Computed values

1. amorphous Si0.6Al0.4O0.938N0.575: r2SCAN+rVV10 (remark: a learned potential made the glass) ρ 2.913 g/cm3, Young's modulus of elasticity 155 GPa, average cation coordination 4.14, bond length (mean) 1.747 angstrom, formation energy -2.27 eV atom⁻¹
2. amorphous 78SiO2-14.6B2O3-4.3Al2O3-3Na2O (mol%): r2SCAN with HSE06's shift (remark: a learned potential made the glass) calculated Tauc gap energy ET 7.67 eV, refractive index n at λ = 633 nm 1.460
3. amorphous Ge27Si22Sb12Se39: r2SCAN with HSE06's shift (remark: a learned potential made the glass; this method failed a lab check: Tauc gap, between like materials) calculated Tauc gap energy ET 0.873 eV
4. amorphous 87TiO2-13TeO2 (mol%): DFT (r2SCAN) (remark: a learned potential made the glass) low-frequency dielectric constant 31.1
5. amorphous As20Ag18Se62: r2SCAN with HSE06's shift (remark: a learned potential made the glass; this method failed a lab check: Tauc gap, between like materials) calculated Tauc gap energy ET 0.968 eV
6. amorphous Si0.89Zr0.11O1.455N0.364: r2SCAN+rVV10 (remark: a learned potential made the glass) ρ 2.797 g/cm3, Young's modulus of elasticity 96.8 GPa, average cation coordination 4.14, bond length (mean) 1.712 angstrom, formation energy -2.57 eV atom⁻¹
7. amorphous 77.7SiO2-16BaO-6.4La2O3 (mol%): DFT (r2SCAN) (remark: a learned potential made the glass) low-frequency dielectric constant 7.62
8. amorphous As25Te49Se26: r2SCAN with HSE06's shift (remark: a learned potential made the glass) refractive index n at λ = 1550 nm 4.123